Simulation summary

* Th2O(PO4)2 [Cmce], temperature: 300: Boltzmann equation in r²SCAN r2SCAN BTE lattice thermal conductivity at 300 K, averaged over x, y and z 2.56 W m-1 K-1, lattice thermal conductivity along the least conductive direction at 300 K (r2SCAN) 1.99 W m-1 K-1, maximum-to-minimum directional phonon thermal conductivity ratio at 300 K from the r²SCAN functional 1.8, r2SCAN average phonon linewidth-to-frequency ratio at 300 K 3.9 %, r2SCAN BTE coherent share of κ_lat at 300 K 13 %
* LiSc(CN2)2 [C2/m]: HSE06 volume 11.4 Å³ per atom
* HfBH [R-3m], wavelength: 633, thickness: 10: PBEsol, for the best-conducting or the mean polarisation lowest plasmon excitation energy (polarization-averaged or polarized along the best-conducting direction) 20.90 eV
* ScOBr [Pmmn], gap: own, wavelength: 589, thickness: 500: r²SCAN+D4 with independent particles and r²SCAN+D4's gap IPA optical dielectric constant 4.06
* CaSnP2Se6 [R3]: r2SCAN optical dielectric constant calculated with r2SCAN 6.82
* HfZrO4 [P-4m2]: r2SCAN static dielectric constant κ 74.9; vs observed: Hf0.5Zr0.5O2 (alloy): static permittivity 61 (10 nm film, 1 kHz, zero bias, oxygen-deficient (0.1 s ozone dose), mixed orthorhombic/tetragonal, small-signal capacitance)
* ThSiSe [I4/mmm]: r2SCAN volume 23.7 Å³ per atom
* LiMg2Hg2 [P4/mbm]: r2SCAN planar-surface αs 19 %, Q_LSP (−ε′/ε″) at 250 nm 1.68, reflectance (250 nm) 65 %, luminous transmittance in daylight (10 nm film) 30 %
* TlNbO3 [C2/c]: r2SCAN calculated density 7.58 g/cm³, energy relative to competing phases -28 meV/atom, cohesive energy (E_coh) 5.73 eV per atom
* TiVRu2 [Fm-3m]: r2SCAN net spin moment 0.00 Bohr magnetons per atom
* LaAuAl [I41md]: r2SCAN heat of formation -0.77 eV per atom
* Bi2TeSeS [R3m]: r²SCAN+rVV10 lowest optical phonon frequency ω_opt(Γ) 38 cm⁻¹, highest Γ-point phonon frequency including LO–TO splitting 232 cm⁻¹, average polar-mode frequency ⟨ω⟩ 75 cm⁻¹
* NbAs2 [C2/m]: r2SCAN width of the spectral range with hyperbolic behavior 0.00 eV, CIE 1976 a,b chroma 1, perceptual lightness L* 75, red–green coordinate a* 1, b* -1, planar-surface αs 52 %
* Sc2CI [P63/mmc]: r2SCAN calculated density 5.03 g/cm³, cohesive energy (E_coh) 5.13 eV per atom, N(EF) 0.65 per eV per atom
* Ba2GePoO6 [Fm-3m]: r2SCAN electron effective mass m* 0.31 m0
* Na2ZnSiSe4 [I-4]: r²SCAN+rVV10 heat of formation -0.94 eV per atom
* LiLuPd2 [P4/mmm]: r2SCAN lowest intraband plasma frequency over all polarization directions 4.12 eV, max. eigenvalue of the ωp tensor 4.39 eV, rms group velocity of electrons at the Fermi energy 7.04 10⁵ m/s, ρλ 22.4 10⁻¹⁶ Ω m², resistivity–mean free path product along the most favorable axis 19.3 10⁻¹⁶ Ω m², resistivity scaling figure of merit ρ0 × λ (worst axis) 24.3 10⁻¹⁶ Ω m²
* MgAgGe [P4/nmm]: r²SCAN+rVV10 heat of formation -0.09 eV per atom
* Ni7FeO8 [Fm-3m]: r²SCAN+U maximum local magnetic moment 3.42 μB, net magnetization 0.16 T, E(lowest non-FM order) − E(FM) -101 meV per magnetic atom
* HfCuGe2 [P4/nmm]: r2SCAN net spin moment 0.00 Bohr magnetons per atom
* LuHCl [R-3m]: r²SCAN+rVV10 width of the transparency window above the lowest plasmon 1.77 eV, width of the spectral range with hyperbolic behavior 0.30 eV, CIE 1976 a,b chroma 5, perceptual lightness L* 60, red–green coordinate a* -5, b* -2
* Al4SiC4 [I4/m]: r2SCAN calculated density 2.93 g/cm³, cohesive energy (E_coh) 5.45 eV per atom; vs observed: Al4SiC4 (hexagonal, P63mc): density 3.03 g/cm³
* Ra2PbBi2 [Immm]: r²SCAN+rVV10 heat of formation -0.79 eV per atom
* CaY2Co [R3m]: r2SCAN heat of formation 0.17 eV per atom